Calculated properties

Formula; Symmetry; System; experiment; Method; Remark; Result
NbMnRu2; P4/mmm; -; -; GGA-PBEsol; -; mean atomic volume 14 Å³ per atom
Cd2 Hg2 S5 Zn1; I-4m2, no. 119; biaxially strained by -1.5% in the (001) plane; -; HSE; -; out-of-plane strain ε_⊥ for the (001) orientation 2.020 %
Co2 Ge1 Nb1 Si1 Ta1; I-4, no. 82; -; -; mBJ; doubtful; orientationally averaged effective hole mass (harmonic average) 0.586 mₑ
Ag1 Sb1 Te1; C2/c, no. 15; -; -; PET-OMat-S (machine-learned potential); -; E_form 0.0 eV atom⁻¹
Mn1 Ni1 Ta1 Ti1; F-43m, no. 216; (001) plane strained biaxially by +1%, remaining dimensions unchanged; -; GGA-PBEsol; without LO-TO splitting; highest-frequency Γ mode without LO–TO splitting 253 cm-1
Ge5C; P21; +4.5% uniaxial strain along [010], other dimensions held; -; GGA-PBEsol; -; lowest zone-center optical phonon frequency (negative if imaginary) 43.41 cm-1
delafossite AgAlO2; R-3m, no. 166; biaxially strained by +0.75% in the (10-10) plane; -; HSE; -; calculated lowest direct bandgap 4.187 eV
RbLiTeO4; I-4; -; -; r²SCAN; -; calculated energy band gap 3.7 eV
Sr2MgSe3; P-3m1; -; -; PET-OMat-S (machine-learned potential); -; "elastic stiffness coefficient c44 30.13 GPa; Hill-averaged Poisson ratio 0.269; aggregate compressional wave velocity V_P 4.245 km s⁻¹; S-wave velocity of the polycrystalline material 2.386 km s⁻¹; Θ_D (elastic) 261.6 K"
Br5 Cs2 I1 Ti1; I4mm, no. 107; biaxially strained by +1% in the (110) plane; -; GGA-PBEsol; -; mean atomic volume 35 Å³ per atom
Bi1 In2 Te1; R-3m, no. 166; -; -; GGA-PBEsol; -; lowest zone-center optical phonon frequency (negative if imaginary) 69.38 cm-1
ZnTe; P63/mmc; -; ZnTe (cubic, F-43m): band gap = 2.25 eV (300 K); WC; -; calculated energy band gap 0.0 eV
Ag4 Al3; Immm, no. 71; -; -; HSE; -; D(E) averaged from about 0.4 eV below to about 0.4 eV above E_F 0.228 states/eV per atom
As1 In3 N1 P1; P3m1, no. 156; at 4 GPa; -; GGA-PBEsol; -; D(E) averaged from about 0.2 eV below to about 0.2 eV above E_F 0.117 states/eV per atom
Ca1 Ga2 N1 P3 Si1; Cm, no. 8; -; -; GGA-PBEsol; doubtful; "one-third of the trace of the high-frequency dielectric tensor 11.60; zero-frequency electronic refractive index (directional average) 3.406"
Si2 V3; P4/mbm, no. 127; -; -; GGA-PBEsol; -; E_form -0.6 eV atom⁻¹
As1 Bi3 Tl4; P-43m, no. 215; -; -; HISS; -; bulk elastic modulus 38 GPa
Mo1 P2; P-6m2, no. 187; -; -; r²SCAN; -; mean atomic volume 16 Å³ per atom
Ag3 As2 O8 Sc1; C2/m, no. 12; +2% strain applied along the [010] axis; -; GGA-PBEsol; -; mean atomic volume 13 Å³ per atom
Mg1 S1 Se1 Te1 Zn2; Cm, no. 8; -; -; r²SCAN; doubtful; orientationally averaged effective hole mass (harmonic average) 0.385 mₑ
Hf2PSe2; R-3m; -; -; r2SCAN+D3(BJ); -; "lattice parameter a 3.695 Å; unit-cell parameter c 27.66 Å; density ρ 8.317 g/cc; mean distance to the closest neighbouring atom 2.629 Å"
O4 Sc1 Ta1; I41md, no. 109; -; -; GGA-PBEsol; -; E_form -3.2 eV atom⁻¹
La1 N6 W2 Y1; Amm2, no. 38; -; -; r2SCAN+rVV10; doubtful: it includes the strain energy of another functional's geometry; E_form -1.2 eV atom⁻¹
Cd1 In4 P4 Se1; R3m, no. 160; -; -; mBEEF; -; orientationally averaged effective hole mass (harmonic average) 0.211 mₑ